Calculated properties

formula & system & functional & remark & surface stress along the cell's 5.08 Å edge (positive if tensile) [N/m] & surface stress perpendicular to the cell's 5.08 Å edge (positive if tensile) [N/m] & magnitude of the shear surface stress along the cell's 5.08 Å edge [N/m] \\
\hline
a free-standing (010) film of 6 cation layers cut from antipolar orthorhombic (Pbca) ZrO2 & indexed on a 10.1 × 5.3 × 5.1 Å cell, with 2 × (O replaced by NH) on each face per 51 Å² cell & r2SCAN+rVV10 & not checked against measurements & -2.98 & -4.79 & 0.22 \\